Within HSE06, F on O's site in amorphous In-Ga-Zn oxide (In:Ga:Zn = 5:1:3) (mean over sites) (remark: a learned potential made the glass; not checked against measurements; a lower hop is often missed; one hop doesn't show how mobile it is) is found to have a lowest single-hop migration barrier of F, charge +1 of 1.47 eV.
the short-circuited TaN(111)/Pca2_1-Hf₀.₅Zr₀.₅O₂(001)/TaN(111) heterostructure with each electrode terminated by its Ta plane (8 cation planes thick, ordered alloy, rock-salt TaN strained to fit the film, abrupt single-domain model, polarization counted from cubic fluorite, with 1 O removed for each outermost cation at its top interface, polarized toward the top interface) was studied in TASK on r2SCAN+rVV10 geometries (remark: the same calculation in HSE06 missed its lab check; an electrode reconstructed), where its electron SBH at the interface on the tail side of the polarization vector equals 1.21 eV, its Schottky barrier for electrons ΦBn (P toward the contact) equals 0.60 eV, its hole barrier height for polarization directed away from the interface equals 4.11 eV and its hole barrier Φh at the interface with positive bound polarization charge equals 4.72 eV.
A C atom (bonded to 2 C and N) of intact adsorbed aniline on bare zinc-blende ZnS(110) (coverage 0.82 per nm²) was studied in r2SCAN+rVV10, where its shortest C–C bond equals 1.39 Å, its d_max(C–C) equals 1.40 Å, its C–N bond length equals 1.43 Å and its z − z(top heavy atom of the adsorbate-free surface) equals 2.1 Å.
Within r2SCAN ΔSCF on r2SCAN+rVV10 geometries, a Si atom (in Cl2HSi; bonded to H and 2 Cl, and to Al of the surface) of reacted SiHCl3 (split into Cl2HSi (on Al) and Cl (on Al)) on clean Al(111) surface (coverage 0.91 × 10¹⁴ cm⁻²) (remark: its lab check passed, but had no case like this; other products may be lower) is found to have a Si 2p3/2 binding energy (referenced to the Fermi level, calibrated to one measured line) of 101.06 eV.
Within LDA on r2SCAN+rVV10 geometries, the Mn_Ti–V_O defect complex at the 180° (100) domain wall in tetragonal BaTiO₃ (a, b of SrTiO₃, q = 0, defect at (0.5, 0.5, 0.5)/(0.5, 0.5, 0) of the non-polar parent cell, 65 Å² of wall plane per defect) (remark: not checked against measurements; one structure has almost no gap; the spin state differs between the structures; the defect partly reverses its neighbours) is found to have a defect–wall interaction energy, with attraction counted as positive of 0.040 eV and an abs(E_domain 1 − E_domain 2) of the defect of 0.018 eV.
Within r2SCAN on HSE06 geometries, a pair made of a Ti-for-Hf substitution and an interstitial H atom in polar orthorhombic HfO₂ (Pca2₁) (charge -2, spin 1/2, about C1 symmetry, nucleus: Hf with 7 O at 2.05 to 2.29 Å, 3.39 Å from the atom with the most spin) (remark: the electron may be partly the host's own) is found to have a N↑ − N↓ in the atom's Voronoi cell of 0.004 electrons.
Within LDA + Kubo-Greenwood on PBEsol geometries, randomly placed Mn atoms on Mo sites in Mo (Im-3m) (3.0 per 100 lattice sites, begun with parallel moments, atoms at rest, averaged over directions, two spin channels in parallel) (remark: the extrapolation to zero broadening is over 20% unsure; spin mixing could raise it severalfold; functionals differ widely on it) is found to have a residual resistivity ρ0 of 1.4 μΩ cm and a specific residual resistivity of the defects ρ0/c of 0.47 μΩ cm per % of sites.
the gas-phase ion-pair formation e⁻ + NMe3 → NMe2⁺ (rearranged) + CH3⁻ + e⁻ (parent molecule: trimethylamine) was studied in PBE0-D3(BJ)//ωB97X-D3(BJ) (remark: not checked against measurements), where its thermodynamic energy threshold E_thr at 0 K equals 9.12 eV.
Within r2SCAN, an O atom (bonded to 3 In and 1 Zn; 3.16 Å from the defect) at an O vacancy (charge +2; the missing O was bonded to 3 In and 1 Zn; nearest metals In at 2.3 Å, In at 2.5 Å, In at 2.6 Å, In at 2.8 Å and Zn at 2.9 Å) in In-Zn-O in the amorphous phase (In:Zn at. ratio 2:1) (remark: not checked against measurements; a learned potential made the glass; includes a lasting rearrangement of the glass; without the cell's charged background, about 0.2 eV higher per unit of positive charge; with the core hole its sign may differ) is found to have an initial-state oxygen 1s core-electron binding energy minus its mean value in the film without defects of 0.30 eV and an initial-state oxygen 1s core-electron binding energy minus that of the same atom without the defect of -0.01 eV.
Within HSE06, an interstitial Au atom in rhombohedral GeTe (Δμi = 0 for all elements, relative to the elemental phases) (remark: a lower state may be missing; not checked against measurements) is found to have a formation energy in the -1 charge state with the Fermi level at the valence band maximum of 1.95 eV.
An O atom (bonded to 2 Ga and 1 Zn; to 2 Ga and 2 Zn without the defect; 1.65 Å from the defect) at an O vacancy (charge +2; the missing O was bonded to 2 Ga and 1 Zn; nearest metals Ga at 1.9 Å, Zn at 2.6 Å, Ga at 2.6 Å, Ga at 3.3 Å and Zn at 3.4 Å) in amorphous In-Ga-Zn oxide (In:Ga:Zn = 1:3:2) was studied in LAK on r2SCAN geometries (remark: such values missed their lab check; a learned potential made the glass), where its ¹⁷O quadrupolar coupling constant C_Q equals 5.16 MHz.
Within rev-vdW-DF2, a 5-layer stack of H-MoTe2 in AbA CaC BcB CaC AbA stacking (stacking sequence read from the bottom up, capital letters denote anions) (remark: not checked against measurements; sensitive to the choice of valence shells) is found to have an interlayer binding energy Eb per interface of 22.83 meV/Å^2.
Within r2SCAN, rutile-phase GeO₂ (space group P42/mnm) with 2.08% of the Ge atoms replaced by Ti (7.5×10²⁰ cm⁻³) (periodic dopants in the neutral charge state, lattice vectors of the r2SCAN-relaxed undoped host, spin-orbit effects omitted) (remark: not checked against measurements) is found to have a first moment of the lowest Ti d conduction-band level above the VBM of 2.68 eV, a bottom of the first Ti d level in the conduction band relative to the valence band top of 2.68 eV, a top of the lowest Ti d level in the conduction band above the valence band edge of 2.69 eV, an occupation of the lowest Ti d level in the conduction band of 0.0 % and a titanium share of the lowest Ti d band in the conduction band of 85 %.
heavily Si-doped InAlP₂ (P-4m2) with 6.25% substitution on the In sublattice (6.8×10²⁰ cm⁻³) (ordered alloy, periodically repeated neutral dopants, lattice constants fixed at the undoped r2SCAN values, no SOC) was studied in TASK on r2SCAN geometries (remark: the same calculation in HSE06 missed its lab check; the band edge that is followed isn't the host's outermost in this method), where its calculated electron-induced band gap change in the pristine host (jellium model, equal carrier density) equals -0.033 eV.
Within r2SCAN on HSE06 geometries, a pair made of a Ga-for-Al substitution and a Ga-for-Al substitution in alpha-Al₂O₃ (R3̄c) (charge -1, spin 1/2, about C1 symmetry, nucleus: O with 2 Al at 1.79 to 1.86 Å and 2 Ga at 1.99 to 2.00 Å, 2.0 Å from the atom with the most spin) (remark: this charge is never the stable one; in a test radical the isotropic part was over 25% off the all-electron value) is found to have an isotropic ¹⁷O HFCC of -186 MHz and an anisotropic ¹⁷O hyperfine coupling constant b (A∥ = a + 2b) of -15.7 MHz.
A Cd-for-In substitution in bixbyite In₂O₃ (Ia3̄) (charge +1, spin 1, on the In site with 6 O at a mean 2.19 Å, about C2 symmetry, nucleus: O with 3 In at 2.16 to 2.19 Å and 1 Cd at 2.25 Å, 2.84 Å from the atom with the most spin, mean of 2 alike) was studied in DD-PBE0 on HSE06 geometries (remark: a lower, rearranged state exists), where its isotropic ¹⁷O HFCC equals -5.66 MHz, its anisotropic ¹⁷O hyperfine coupling constant b (A∥ = a + 2b) equals -10.2 MHz, its ¹⁷O quadrupole coupling constant equals -2.36 MHz and its N↑ − N↓ in the atom's Voronoi cell equals 0.123 electrons.
Within r2SCAN+rVV10, the band of the antisymmetric La-O stretch of O bonded to Hf and three La (one mode per cell) at the reacting site after the step O-HfCl3* + H2O → O-HfCl2(OH)* + HCl (earlier: HfCl4 binds at O-H and loses Cl as HCl) on hydroxylated hexagonal La₂O₃(0001) surface with 10.0 OH/nm² (A_cell = 1.2 nm²) (remark: not checked against measurements; one of several forms of this termination; the product may have lower forms; less sure, as it couples to atoms that were held) is found to have an infrared intensity per cell for polarization perpendicular to the surface of 0.0 km/mol.
Within r2SCAN, a Ga atom (neighbours O at 1.84, 1.85 and 1.85 Å; nearest metal Ga at 3.14 Å; 1.63 Å from the defect) with the most spin in its sphere at an O vacancy (charge +1; the missing O was bonded to 1 In and 2 Ga; nearest metals Ga at 1.6 Å, In at 1.8 Å, Ga at 2.6 Å, Ga at 3.3 Å and In at 3.4 Å) in In-Ga-O in the amorphous phase (In:Ga at. ratio 1:2) (remark: a learned potential made the glass; this form is never the stable one in HSE06) is found to have a s-channel spin population in the atom's projector augmented-wave sphere of 0.076 electrons, a p-orbital spin population in the atom's PAW sphere of 0.099 electrons and a d-projected spin population within the atomic PAW sphere of 0.008 electrons.
One H2 molecule in amorphous-phase ZrSiO₄ (most stable site in a single supercell, center 2.55 Å from the nearest unperturbed host atom, shortest guest–host distance d(H–O) = 2.43 Å) was studied in rev-vdW-DF2 on r2SCAN+rVV10 geometries (remark: not checked against measurements; a learned potential made the glass), where its solution energy E_sol (gas-phase reference, negative = bound) equals -0.04 eV.
Within PBEsol on HSE06 geometries, Sc on Ga's site next to a vacancy of Ga in wurtzite GaN (P63mc) (charge 0, spin 3/2, about Cs symmetry, nucleus: Ga with 4 N at 1.92 to 1.94 Å, 3.9 Å from the atom with the most spin, mean of 2 alike) (remark: the isotropic part lacks core polarization) is found to have an isotropic hf interaction constant a of ⁶⁹Ga of -27.1 MHz and a dipolar hyperfine coupling T(⁶⁹Ga) (A∥ = A_iso + 2T) of -0.58 MHz.
The band of the bend of CH bonded to two C and Pt (mixed with the C-C stretch of CH bonded to two C and Pt; the 3rd highest in wavenumber of 7 such; 2 modes per cell) at the reacting site after the step Pt(MeCp)Me3 → Pt(MeCp)Me2* + Me* on Ru(0001), with a quarter layer of O in hcp hollows (2×2) (1.0 nm² cell) was studied in rev-vdW-DF2 (remark: not checked against measurements; the product may have lower forms), where its infrared intensity per cell for polarization perpendicular to the surface equals 1.4 km/mol.
Within r2SCAN+rVV10, a parallel bilayer of MgCl2 on GaS in AbbA BcA stacking (sites lettered from the bottom, anions in capitals, strained to a common lattice) (remark: not checked against measurements) is found to have a VBM energy at 0.25 of the way from Γ to K, with the vacuum level above the slab set to zero of -6.347 eV, a layer-resolved VBM weight (layer 1, numbered bottom to top) of 98 %, a layer-resolved VBM weight (layer 2, numbered bottom to top) of 2 %, a conduction band minimum at M relative to the top vacuum level of -3.623 eV, a wavefunction weight on layer 1 from the bottom at the conduction band edge Ec of 99 % and a wavefunction weight on layer 2 from the bottom at the conduction band edge Ec of 1 %.
A Ga atom (neighbours O at 1.84, 1.84 and 1.86 Å; H at 1.61 Å; nearest metal Zn at 2.85 Å; 1.52 Å from the defect) at an O vacancy holding one H (charge +1; as H on metal; the missing O was bonded to 2 Ga and 1 Zn; nearest metals Ga at 1.5 Å, Ga at 2.1 Å, Zn at 2.3 Å, Ga at 3.3 Å and Ga at 3.4 Å) in Ga-Zn-O in the amorphous phase (Ga:Zn at. ratio 1:1) was studied in HSE06 ΔSCF on r2SCAN geometries (remark: not checked against measurements; a learned potential made the glass; without the cell's charged background, about 0.2 eV higher per unit of positive charge), where its Ga 2p core-level binding energy shift relative to the Ga average in the defect-free film equals 0.11 eV.
the elementary step H₂* → 2 H* on the Si-terminated (112) surface of tetragonal MoSi₂ bearing 8.1 preadsorbed Cl per nm² (lateral cell area: 1.24 nm²) was studied in harmonic transition-state theory on rev-vdW-DF2 (remark: this method missed its lab check on clean surfaces' barriers; the layer has a lower arrangement that the search missed; the surface itself rearranges; counts from the reactant's rearranged layer; may include a further rebuilding of the surface; DFT didn't follow the whole path), where its common logarithm of the reaction probability per surface collision from the gas phase at 300 °C, layer blocking not included equals -8.7.